When Al2Sr3SbO9 in P-3m1 is calculated with r²SCAN, the oxygen 2p occupation number per atom is 5.2 and the centre of gravity of the occupied O 2p states with respect to the Fermi energy is -2.29 eV.

We ran r²SCAN shifted to the HSE06 gap on AgLiP2 in Cc and found that its refractive index at 589 nm for light polarized at 21° to a is 3.94, its index of refraction along b at a wavelength of 589 nm is 4.39 and its refractive index at 55° from [001] at a wavelength of 589 nm is 4.29.

When Zn3Pt2Sr2 in C2/m is calculated with r²SCAN, the wavelength of the reflectance dip is 420 nm and the reflectance at the dip minimum is 38 %.

When LiCeCd6 in P4/mmm is calculated with r²SCAN, the plasma frequency ωp is 3.82 eV, the root mean square (RMS) electron velocity on the Fermi surface is 5.74 ×10⁵ m/s, the ρλ is 21.7 ×10⁻¹⁶ Ω m², the lowest plasma frequency ωp is 3.37 eV, the largest principal plasma frequency is 4.03 eV and the resistivity × MFP along the best axis is 20.9 ×10⁻¹⁶ Ω m².

When Ga2CaTe4 in I-4 is calculated with r²SCAN+rVV10, the average atomic basin volume of calcium from Bader analysis is 16.3 Å^3, the average atomic basin volume of gallium from Bader analysis is 17.5 Å^3 and the average atomic basin volume of tellurium from Bader analysis is 44.5 Å^3.

We ran r²SCAN on BaLaB2O6 in R-3 and found that its bandwidth of hyperbolic dispersion is 0.02 eV and its absorptive part ε2 of the interband dielectric function averaged from 800 to 2500 nm is 1.9.

We ran r²SCAN on Sn3AgTi5 in P6_3/mcm and found that its atomic volume is 18.5 Å^3/atom.

When PtIrSe4 in P2/m is calculated with r²SCAN+rVV10, the average atomic basin volume of platinum from Bader analysis is 18.0 Å^3, the average atomic basin volume of iridium from Bader analysis is 17.3 Å^3 and the average atomic basin volume of selenium from Bader analysis is 21.3 Å^3.